Simulation summary

r²SCAN predicts that the (103) surface of AcAl2 (Imma) has a work function of 3.23 eV. r²SCAN gives the (30-31) surface of PaNi5 (P6/mmm) a work function of 4.25 eV. PBEsol predicts that B4GeHf3(0001) (P-6m2, No. 187) has a work function of 5.05 eV. r²SCAN predicts that the (01-18) surface of Ni3Al2Si2 (R-3m) (no spin) has a work function of 4.77 eV. r²SCAN gives AlNb6Tc7(07-72) (R-3, No. 148) a work function of 3.95 eV. r²SCAN predicts that the (101) surface of Y5Ir4Ge10 (P4/mbm) has a work function of 4.07 eV. r2SCAN+rVV10 gives the (0001) surface of BaSrAs (R-3m) a work function of 2.83 eV. r²SCAN predicts that Ru2Si2Th(001) (I4/mmm, No. 139) has a work function of 2.36 eV. r2SCAN+rVV10 gives AsPtRu(211) (Fm-3m, No. 225) a work function of 4.74 eV. r²SCAN predicts that Al4PtSr(101) (Pmma, No. 51) has a work function of 3.52 eV. r²SCAN predicts that the (001) surface of Y2PbSnGe2 (Pmmn) has a work function of 4.14 eV. vdW-DF-cx predicts that BPt2(11-22) (P-3m1, No. 164) has a work function of 5.44 eV. PBEsol predicts that the (210) surface of A15 V3Sb (Pm-3n) has a work function of 4.25 eV. r²SCAN predicts that the (109) surface of Zr6Pd2Au (I4/mmm) has a work function of 3.87 eV. r²SCAN gives Ga3GeNa(112) (P4/mmm, No. 123) a work function of 4.04 eV. RPBE gives BNi(010) (Cmcm, No. 63) (nonmagnetic calculation) a work function of 4.84 eV. r²SCAN predicts that Ni2RuTa(001) (Cmcm, No. 63) has a work function of 4.97 eV. r²SCAN gives the (110) surface of Sc2CoGa (Fm-3m) a work function of 3.82 eV. LDA predicts that the (131) surface of AcSnGe (Cmcm) has a work function of 3.21 eV. r²SCAN predicts that N10Si2Ta2Ti5(0001) (R-3m, No. 166) has a work function of 5.28 eV. r²SCAN gives Ge3Sc3Ti2(011) (Pnma, No. 62) a work function of 3.49 eV. r²SCAN gives N2TaY(014) (Pnma, No. 62) a work function of 3.48 eV. r²SCAN predicts that N8Sc4Ti3W(101) (Pmmn, No. 59) has a work function of 2.91 eV. r²SCAN predicts that the (010) surface of Sr5NiCu4 (Cmcm) (no spin) has a work function of 2.30 eV.